First-principles data

Calculations on Ge2As2Te5 [P-3m1] (+3% uniaxial strain along [11-20]) with DFT-LDA yield an energy relative to the unstrained structure of 5.422 meV atom⁻¹ and an applied uniaxial stress (σ > 0 for tension) of 2.308 GPa.

Calculations on SnSi4Ge5 [I-4m2, no. 119] (ε_[110] = -0.5%, uniaxial) with DFT-LDA yield an energy relative to the unstrained structure of 0.183 meV atom⁻¹ and an applied uniaxial stress (σ > 0 for tension) of -0.536 GPa.

Calculations on InGa3As4 [Amm2] (+4.5% biaxial strain in the (001) plane) with r²SCAN yield an energy relative to the unstrained structure of 29.51 meV atom⁻¹ and a ⟨σ∥⟩ (tension positive) of 4.115 GPa.

Calculations on AlGa3Sb4 [P-43m] (+1.2% uniaxial strain along [111]) with GGA-PBE yield an energy relative to the unstrained structure of 1.008 meV atom⁻¹ and an applied uniaxial stress (σ > 0 for tension) of 0.954 GPa.

Calculations on Hg4S2SeTe [P3m1, no. 156] (-3% biaxial strain parallel to (11-20), zero out-of-plane strain) with PET-OMat-S (machine-learned potential) yield an energy relative to the unstrained structure of 17.28 meV atom⁻¹ and a ⟨σ∥⟩ (tension positive) of -3.189 GPa.

With rigid-ion Morse (force field), we obtain for fresnoite (Ba2TiSi2O8) (-0.75% (100) biaxial strain) an energy relative to the unstrained structure of 0.653 meV atom⁻¹ and a ⟨σ∥⟩ (tension positive) of -0.969 GPa.

Calculations on SiGe [P-3m1] (+2.4% biaxial strain in the (11-20) plane) with BLYP yield an energy relative to the unstrained structure of 11.45 meV atom⁻¹ and a ⟨σ∥⟩ (tension positive) of 3.200 GPa.

With Stillinger-Weber (force field), we obtain for Cd5ZnSSe5 [Cm, no. 8] (ε_[010] = +1.2%, uniaxial) an energy relative to the unstrained structure of 1.018 meV atom⁻¹ and an applied uniaxial stress (σ > 0 for tension) of 1.023 GPa.